Computed values

Bi<sub>4</sub>Te<sub>3</sub> (R-3m, #166) by r²SCAN+D3(BJ) => lowest ω<sub>opt</sub>(Γ) (< 0 if imaginary) 13.67 cm-1
Zr5RuAl4 (P4/mmm) by rev-vdW-DF2 => computed VBM–CBM gap 0.00 eV
ordered In<sub>0.5</sub>Ga<sub>0.5</sub>S<sub>0.5</sub>Te<sub>0.5</sub> (P-3m1, #164), -0.5% isotropic strain within the (0001) plane by r²SCAN+D3(BJ) => cell volume per atom 27.9 Å^3/atom
Ag<sub>2</sub>SiS<sub>3</sub> (Imm2, #44) by DFT-r2SCAN => a 3.617 Å, lattice parameter b 11.46 Å, cell length c 6.120 Å, crystallographic density D<sub>x</sub> 4.452 g/cm^3, mean nearest-neighbor separation 2.263 Å, Si–neighbour distance averaged over the 4 closest atoms 2.170 Å; vs expt.: Ag2SiS3 (monoclinic, P21/c): density 4.3988 g/cm³ (calculated from X-ray cell)